Computed values

dried non-crystalline SiO2 with strained, surface-exposed Si and free OH at an areal density of 1.4 nm⁻², intact adsorbed HfBr4, surface coverage 0.69 nm⁻²; r²SCAN on r²SCAN+rVV10 geometries (remark: one small patch, and a learned potential made the glass; the surface is metastable, as it has a lower form; at best metastable, as a reacted form is lower); shift of the vacuum level by the adsorbate (relative to the adsorbate-free surface): 0.21 eV